{"compound": "interstitial H near the interface of Al2O3 on GaN(0001)", "system": "2.5 Å into the GaN from interface 1, the Ga face, (0001), of GaN against Al2O3, bonded to 1 N at charge +1, bonded to 2 Ga at charge -1", "method": "HISS", "remark": "one site in one model; a metastable level in HSE06; the same calculation in HSE06 missed its lab check", "0/-1 trap level above the GaN valence band edge [eV]": 2.19}
{"compound": "Ga dangling bond (backed by three N) with added OH near the interface of SiO2 on the polar faces of GaN", "system": "interface 1 (SiO2 on Ga-polar GaN(0001)), 0.7 Å into the GaN", "method": "HISS", "remark": "one site in one model; a metastable level in HSE06; a lower structure may be missing; the passivant also bonds to other atoms; the defect moves or rebonds away from this site; the same calculation in HSE06 missed its lab check", "+1/0 trap level above the GaN valence band edge [eV]": 2.14}
{"compound": "interstitial H near the interface of Si3N4 on the polar faces of GaN", "system": "2.5 Å into the amorphous Si3N4 from interface 2, the N face, (000-1), of GaN against Si3N4, bonded to 1 N at charge +1, bonded to 1 Si at charge -1", "method": "DFT (r2SCAN)", "remark": "one site in one model; one charge is only metastable; the H stays a proton, with its electrons on the stack's own atoms; the same calculation in HSE06 missed its lab check", "+1/0 trap level above the GaN valence band edge [eV]": 3.46}
{"compound": "N vacancy near the interface of pseudomorphic Al0.25Ga0.75N on GaN(0001)", "system": "4.2 Å inside GaN from its Ga-polar (0001) interface with Al0.25Ga0.75N (interface 1), bonded to 4 Ga", "method": "TASK", "remark": "one site in one model; one charge is only metastable; the same calculation in HSE06 missed its lab check", "+3/+1 trap level above the GaN valence band edge [eV]": -0.03, "+2/+1 trap level above the GaN valence band edge [eV]": -0.11}